Formula  Symmetry  Case  Theory  Remark  Result
Ti6IrCo  I4/mmm  (100) surface, 8.5 Å film  PBEsol  -  WF 4.0 eV
AgCu4Sn  F-43m, No. 216  Al-for-Sn substitution (AlSn), on 1 of 4 sublattice sites  PBEsol  -  substitutional energy -0.1 eV
Mn3FeCoGe3  P6_322, No. 182  -  PBEsol  -  V/N 13 Å³/atom
MoReS2Te2  Imm2  (110) surface, 10.0 Å film  PBEsol  -  E_surf 0.6 J m⁻²
NbW4Mo5  P4/mmm  (101) surface, 9.3 Å film  HSEsol  -  theoretical bandgap 0.0 eV
FeOBr  P2/c, No. 13  -  rVV10  -  highest spin moment of any atom 3.453 μB
Ag2HgI4  I-42m, No. 121  Cd-for-Hg substitution (CdHg), on 1 of 8 sublattice sites  r2SCAN  -  substitutional energy -1.1 eV
CuGePS  R3m, No. 160  -  HSE06  -  theoretical bandgap 0.6 eV
Hf6ZrC3N4  C2/m, No. 12  neutral N vacancy defect (VN) (next to 3 Hf and 3 Zr), 42-atom supercell, referenced to the pure elements  r²SCAN+SOC  doubtful: it includes the strain energy of another functional's geometry  ΔEf 3.6 eV
ordered ZnS0.25Se0.75  P3m1, No. 156  neutral Cu in an interstitial position (Cu_i), supercell size: 32 atoms  HSEsol  -  theoretical HOMO-LUMO gap 0.000 eV
YHfZn2  P4/mmm, No. 123  Hg-for-Zn substitution (HgZn), on 1 of 16 sublattice sites  HSE06  -  substitutional energy 0.0 eV
ordered ZrSe0.75S0.25  I4mm, No. 107  -  HSE06  doubtful: it includes the strain energy of another functional's geometry  E_f -1.4 eV/atom